First-principles data

[ωB97X-D3(BJ)] gaseous IrBr(CO)2⁻, doublet, anion of: bromodicarbonyliridium: Hirshfeld spin population per carbonyl ligand (minimum value) = 0.17, Hirshfeld spin pop. per CO ligand (max) = 0.19
[ωB97X-D3(BJ)] gaseous Rh(allyl)(CO)2⁻, doublet, anion of: (allyl)dicarbonylrhodium: Hirshfeld spin population per carbonyl ligand (minimum value) = 0.21, Hirshfeld spin pop. per CO ligand (max) = 0.28
[ωB97X-D3(BJ)] gaseous Fe(C2Me2)(CO)3⁺, quartet, cation of: (2-butyne)tricarbonyliron (remark: a ground state's spin is unsure): Hirshfeld spin population per carbonyl ligand (minimum value) = 0.03, Hirshfeld spin pop. per CO ligand (max) = 0.07
[ωB97X-D3(BJ)] gaseous RuF(CO)4, name: tetracarbonylfluororuthenium: Hirshfeld spin population per carbonyl ligand (minimum value) = 0.04, Hirshfeld spin pop. per CO ligand (max) = 0.10
[ωB97X-D3(BJ)] gaseous RhF(CO)3⁻, doublet, anion of: tricarbonylfluororhodium: Hirshfeld spin population per carbonyl ligand (minimum value) = 0.18, Hirshfeld spin pop. per CO ligand (max) = 0.19
[ωB97X-D3(BJ)] gaseous RhH(CO)3⁺, doublet, cation of: tricarbonylhydridorhodium: Hirshfeld spin population per carbonyl ligand (minimum value) = 0.00, Hirshfeld spin pop. per CO ligand (max) = 0.01